DFT results

With r2SCAN+rVV10, we obtain for Co8TaSe18 in R-3m, no. 166 a D_calc of 6.87 g/cc, a decomposition energy ΔEd (compound minus competing phases) of 57 meV/atom, a cohesive energy per atom of 3.96 eV atom⁻¹ and a DOS at EF of 0.49 per eV per atom. Calculations on Sr16PdCr7W8O48 in P-1, no. 2 with r2SCAN+U yield a D_calc of 6.94 g/cc and a decomposition energy ΔEd (compound minus competing phases) of 51 meV/atom. Calculations on AcNbO4 in I4_1/a, no. 88 with r²SCAN yield a D_calc of 6.94 g/cc, a decomposition energy ΔEd (compound minus competing phases) of -104 meV/atom and a cohesive energy per atom of 6.96 eV atom⁻¹. With r²SCAN, we obtain for NaCaZrNbO6 in P2_1, no. 4 a D_calc of 4.62 g/cc, a decomposition energy ΔEd (compound minus competing phases) of -11 meV/atom and a cohesive energy per atom of 6.42 eV atom⁻¹. Calculations on CeOs2 in Fd-3m, no. 227 with r²SCAN yield a D_calc of 15.81 g/cc, a decomposition energy ΔEd (compound minus competing phases) of 15 meV/atom, a cohesive energy per atom of 6.96 eV atom⁻¹ and a DOS at EF of 0.90 per eV per atom. With r²SCAN, we obtain for Ca2AgTaO6 in P2_1/m, no. 11 a D_calc of 5.99 g/cc, a decomposition energy ΔEd (compound minus competing phases) of 62 meV/atom and a cohesive energy per atom of 5.68 eV atom⁻¹. In experiments on BeTe (F-43m), the cohesive energy is 661 kJ/mol (heats of formation). In experiments on BeTe (zincblende, F-43m), the density is 5.09 g/cm³ (calculated density). With r2SCAN+rVV10, we obtain for BeTe in P63mc a D_calc of 5.07 g/cc, a decomposition energy ΔEd (compound minus competing phases) of -459 meV/atom and a cohesive energy per atom of 3.65 eV atom⁻¹. With r²SCAN, we obtain for ThCr2Si2-type BaRu2As2 a D_calc of 7.57 g/cc, a decomposition energy ΔEd (compound minus competing phases) of -157 meV/atom, a cohesive energy per atom of 4.89 eV atom⁻¹ and a DOS at EF of 0.34 per eV per atom. Calculations on ZnGaPS in R3m, no. 160 with r²SCAN yield a D_calc of 4.12 g/cc, a decomposition energy ΔEd (compound minus competing phases) of 25 meV/atom and a cohesive energy per atom of 3.39 eV atom⁻¹. In experiments on CsBH4 (Fm-3m), the density is 2.4 g/cm³. With r2SCAN+rVV10, we obtain for CsBH4 (cesium tetrahydridoborate) in F-43m, no. 216 a D_calc of 2.58 g/cc, a decomposition energy ΔEd (compound minus competing phases) of 8 meV/atom and a cohesive energy per atom of 3.20 eV atom⁻¹. When TaC (cubic, Fm-3m) is measured, the cohesive energy is 8.51 eV per atom (atomization energy from thermochemical data at 298 K). When TaC (face-centred cubic, Fm-3m) is measured, the density is 14.4 g/cm³ (theoretical density). Calculations on TaC (tantalum(IV) carbide) in I4/m, no. 87 (no spin) with r²SCAN yield a D_calc of 11.34 g/cc, a cohesive energy per atom of 8.22 eV atom⁻¹ and a DOS at EF of 0.247 per eV per atom. With r²SCAN, we obtain for ZrZnGa2 in I4/mmm a D_calc of 7.28 g/cc, a decomposition energy ΔEd (compound minus competing phases) of 57 meV/atom, a cohesive energy per atom of 3.68 eV atom⁻¹ and a DOS at EF of 0.32 per eV per atom. Calculations on Ti3TaVO11 in P2_1/m, no. 11 with r2SCAN+rVV10 yield a D_calc of 4.93 g/cc, a decomposition energy ΔEd (compound minus competing phases) of 63 meV/atom and a cohesive energy per atom of 6.79 eV atom⁻¹. Calculations on CaB2C2 in P4/mbm, no. 127 with r²SCAN yield a D_calc of 2.67 g/cc, a cohesive energy per atom of 6.35 eV atom⁻¹ and a DOS at EF of 0.109 per eV per atom. Calculations on CaAl2ThO6 in P2_1/m, no. 11 with r²SCAN yield a D_calc of 6.67 g/cc, a decomposition energy ΔEd (compound minus competing phases) of 28 meV/atom and a cohesive energy per atom of 6.78 eV atom⁻¹. Calculations on MgCu2AlSi3AsP8 in P-4, no. 81 with r²SCAN yield a D_calc of 3.18 g/cc, a decomposition energy ΔEd (compound minus competing phases) of 64 meV/atom and a cohesive energy per atom of 3.88 eV atom⁻¹.